Simulation summary

Calculations on the reaction Cl* + Ge2H6 → H* + GeH2(GeH3)Cl on Si(100)-(2×1), with one Cl on each dimer atom (1.18 nm² cell) with HSE06-D3(BJ)//r2SCAN+rVV10 (remark: r2SCAN+rVV10 missed its lab check on barriers) yield an activation barrier (from the adsorbed state) of 1.51 eV and a transition-state energy (relative to the separated reactants) of 1.18 eV. With RPBE//r2SCAN+rVV10, we obtain for the ligand transfer F* + Ga(NMe2)3 → NMe2* + GaF(NMe2)2, which hands NMe2 to a top Hf atom (originally bonded to 5 F and 1 O) on amorphous HfO2 with 6.7 F per nm² (1.19 nm² cell) (remark: r2SCAN+rVV10 missed its lab check on barriers; a higher saddle may lie on the way; a lower path may exist; one patch of a glass that a learned potential made; the surface is metastable, as it has a lower form) an activation barrier (from the adsorbed state) of 1.45 eV, a transition-state energy (relative to the separated reactants) of 1.15 eV and a reverse barrier (from the adsorbed products) of 0.67 eV.